First-principles data

Q: What does r2SCAN meta-GGA give for V substituted at the W position in non-crystalline W₃₉Si₂₃N₃₈ (mean over sites) (remark: a learned potential made the glass)?
A: The electrons lost by V according to Bader charge analysis is 1.19 e, the QTAIM atomic volume of V is 10.4 Å^3, the local moment on the V atom is 0.8 Bohr magnetons and the distance between V and the closest atom is 1.99 Å.

Task: estimate the r2SCAN meta-GGA result for vanadium diffusing by the vacancy mechanism in TiSi (Pnma, orthorhombic) (on Ti's site, paired with a vacancy of Ti, axes b < c < a).
Answer: vanadium Bader net charge in the minimum-energy state 0.89 e, m_V, lowest-energy state 0 Bohr magnetons, relaxation volume in the lowest-energy state -6.3 Å^3, shortest V–Si interatomic distance in the most stable configuration 2.50 Å and shortest V–Ti interatomic distance in the most stable configuration 3.14 Å

Task: estimate the r2SCAN meta-GGA result for interstitial V in TaN (P-62m).
Answer: QTAIM atomic charge q(V) 0.84 e, atomic magnetic moment of vanadium 0 Bohr magnetons, relaxation volume 13.1 Å^3, nearest V–N separation 2.20 Å and nearest V–Ta separation 2.28 Å

Q: What does r2SCAN meta-GGA give for a vanadium dopant on a Ti site in Ti₂CN (I4₁/amd, tetragonal) (an ordered alloy)?
A: The QTAIM atomic charge q(V) is 1.61 e, the atomic magnetic moment of vanadium is 0.83 Bohr magnetons, the relaxation volume is -1.7 Å^3, the nearest V–C separation is 2.05 Å and the nearest V–N separation is 2.13 Å.